Calculated properties

rev-vdW-DF2 gives a 4-layer stack of WSe2 in AbA BcB CbC BcB stacking (sites lettered from the bottom, anions in capitals) (remark: not checked against measurements) a valence band edge referenced to the upper vacuum level of -5.111 eV and a vacuum-aligned CBM (top-side vacuum reference) of -4.036 eV.
HSE06 on r2SCAN+rVV10 geometries gives a parallel bilayer of Bi2Se3 on InSe in AbbA CaBcA stacking (sites lettered from the bottom, anions in capitals, strained to a common lattice) (remark: not checked against measurements) a valence band edge vs. the vacuum level above the top surface (at 0.12 of the way along Γ→K) of -6.011 eV, a layer 1 character of the valence-band maximum (bottom layer = 1) of 51 %, a layer 2 character of the valence-band maximum (bottom layer = 1) of 49 %, a CBM energy at the Γ point referenced to the top-surface vacuum level of -4.742 eV, a layer 1 character of the conduction-band minimum (bottom layer = 1) of 8 % and a layer 2 character of the conduction-band minimum (bottom layer = 1) of 92 %.
rev-vdW-DF2 with spin-orbit coupling gives 3-layer MoSe₂ with AbA BaB AbA stacking (sites lettered from the bottom, anions in capitals) (remark: not checked against measurements) an energy of the valence band top at the Gamma point measured from the vacuum level above of -5.266 eV, a layer 1 character of the valence-band maximum (bottom layer = 1) of 20 %, a layer 2 character of the valence-band maximum (bottom layer = 1) of 60 %, a layer 3 character of the valence-band maximum (bottom layer = 1) of 20 %, a conduction band edge Ec at 0.56 of the Γ–K distance from the zone center, relative to the vacuum level on the upper side of -4.279 eV and a layer 1 character of the conduction-band minimum (bottom layer = 1) of 24 %.
HSE06 on r2SCAN+rVV10 geometries gives a 5-layer stack of MoS2 in AbA CaC AbA BcB CaC stacking (sites lettered from the bottom, anions in capitals) (remark: not checked against measurements) an energy of the valence band top at the Gamma point measured from the vacuum level above of -5.835 eV, a layer 1 character of the valence-band maximum (bottom layer = 1) of 2 %, a layer 2 character of the valence-band maximum (bottom layer = 1) of 11 %, a layer 3 character of the valence-band maximum (bottom layer = 1) of 32 %, a layer 4 character of the valence-band maximum (bottom layer = 1) of 41 % and a layer 5 character of the valence-band maximum (bottom layer = 1) of 14 %.
r2SCAN+rVV10 predicts that an antiparallel bilayer of PtSe2 in AbC AcB stacking (under a vertical pressure of 8 GPa, sites lettered from the bottom, anions in capitals) (remark: not checked against measurements) has a valence band edge vs. the vacuum level above the top surface (at 0.17 of the way along Γ→K) of -4.977 eV, a layer 1 character of the valence-band maximum (bottom layer = 1) of 53 %, a layer 2 character of the valence-band maximum (bottom layer = 1) of 47 %, a CBM energy vs. the upper vacuum level (at 0.50 of Γ→M) of -4.496 eV, a layer 1 character of the conduction-band minimum (bottom layer = 1) of 45 % and a layer 2 character of the conduction-band minimum (bottom layer = 1) of 55 %.
r2SCAN+rVV10 predicts that AbC AcB-stacked antiparallel bilayer SnS₂ (at +4% biaxial strain, sites lettered from the bottom, anions in capitals) (remark: not checked against measurements) has a valence band edge vs. the vacuum level above the top surface (at 0.43 of the way along Γ→K) of -7.071 eV, a layer 1 character of the valence-band maximum (bottom layer = 1) of 50 %, a layer 2 character of the valence-band maximum (bottom layer = 1) of 50 %, a CBM at M vs. vacuum (top surface) of -5.440 eV, a layer 1 character of the conduction-band minimum (bottom layer = 1) of 35 % and a layer 2 character of the conduction-band minimum (bottom layer = 1) of 65 %.
DFT (r2SCAN) predicts that a single layer of Ga₂Se₃ adopting an α-In₂Se₃-type lattice (at -1% biaxial strain, relaxed from a polar start, fourfold metal below and sixfold above) (remark: not checked against measurements) has a valence band edge referenced to the upper vacuum level of -6.292 eV and a vacuum-aligned CBM (top-side vacuum reference) of -4.827 eV.
rev-vdW-DF2 with spin-orbit coupling gives a bilayer of WSSe (S-W-Se from the bottom) on WSSe (Se-W-S from the bottom) in AbA BaB stacking (sites lettered from the bottom, anions in capitals) (remark: not checked against measurements) an energy of the valence band top at the Gamma point measured from the vacuum level above of -4.765 eV, a layer 1 character of the valence-band maximum (bottom layer = 1) of 50 %, a layer 2 character of the valence-band maximum (bottom layer = 1) of 50 %, a conduction band edge Ec at 0.52 of the Γ–K distance from the zone center, relative to the vacuum level on the upper side of -3.710 eV, a layer 1 character of the conduction-band minimum (bottom layer = 1) of 50 % and a layer 2 character of the conduction-band minimum (bottom layer = 1) of 50 %.